Simulation summary

r²SCAN predicts that the cesium sodium magnesium oxide CsNaMgO2 (#15) has an average distance from Mg to its 4 nearest neighbors of 2.008 angstrom.
r²SCAN predicts that Hg4MgZnSe4Te2 (C222) has an average distance from Mg to its 4 nearest neighbors of 2.609 angstrom.
r²SCAN gives the cadmium magnesium sulfide CdMg2S3 (#9) an average distance from Mg to its 4 nearest neighbors of 2.450 angstrom.
HSE06 predicts that the barium magnesium cadmium oxide Ba3MgCd2O6 (#5) has an average distance from Mg to its 4 nearest neighbors of 1.970 angstrom and an average distance from Cd to its 4 nearest neighbors of 2.181 angstrom.
HSE06 gives Mg2Cd3ZnO6 (C2) an average distance from Mg to its 4 nearest neighbors of 1.983 angstrom and an average distance from Cd to its 4 nearest neighbors of 2.187 angstrom.
HSE06 predicts that the magnesium cadmium zinc telluride Mg2CdZnTe4 (#25) has an average distance from Mg to its 4 nearest neighbors of 2.791 angstrom.
HSE06 gives Mg3 O8 Si2 Zn1 (#8) an average distance from Mg to its 4 nearest neighbors of 2.044 angstrom and an average distance from Zn to its 4 nearest neighbors of 2.067 angstrom.
r²SCAN gives Ca7 Mg1 S1 Se1 Te6 (#6) an average distance from Mg to its 4 nearest neighbors of 2.727 angstrom and an average distance from Ca to its 4 nearest neighbors of 3.055 angstrom.
PBEsol gives the magnesium zinc cadmium telluride MgZnCd5Te7 (#8) an average distance from Mg to its 4 nearest neighbors of 2.777 angstrom and an average distance from Zn to its 4 nearest neighbors of 2.658 angstrom.
r²SCAN predicts that Mg3 Pb1 S1 Se2 Te1 (#8) has an average distance from Mg to its 4 nearest neighbors of 2.621 angstrom.
HSE06 gives Cd1 Hg1 Mg2 S1 Se3 (#38) an average distance from Mg to its 4 nearest neighbors of 2.550 angstrom.
r²SCAN predicts that the magnesium cadmium selenide MgCd2Se3 (#36) has an average distance from Mg to its 4 nearest neighbors of 2.573 angstrom.
r²SCAN gives Mg1 S2 Se2 Zn3 (#5) an average distance from Mg to its 4 nearest neighbors of 2.495 angstrom and an average distance from Zn to its 4 nearest neighbors of 2.401 angstrom.
r²SCAN predicts that Li2 Mg1 Rb2 Se4 Zn1 (#21) has an average distance from Mg to its 4 nearest neighbors of 2.589 angstrom.
PBEsol gives Mg2ZnIn2Se6 (P1) an average distance from Mg to its 4 nearest neighbors of 2.574 angstrom.
r²SCAN gives the potassium magnesium gold selenide KMgAuSe2 (#13) an average distance from Mg to its 4 nearest neighbors of 2.636 angstrom.
r²SCAN gives MgHgZnSSe2 (Cc) an average distance from Mg to its 4 nearest neighbors of 2.532 angstrom and an average distance from Hg to its 4 nearest neighbors of 2.640 angstrom.